Simulation summary

crystal; case; theory; remark; r(O-Ir) [Å]; O–Mo bond length to the adsorbate [Å]
p(2×2)-O/Ir(111) (0.25 ML, fcc hollow); "surface O atom (bonded to Ir, and to Mo of the adsorbate; 0.8 Å above the adsorbate-free surface's top heavy atom) beside intact adsorbed MoF6, coverage 0.98 per nm²"; r2SCAN+rVV10; "partly dissociated, with a bond stretched by over 18%; a bond of the surface opens"; 1.99; 1.77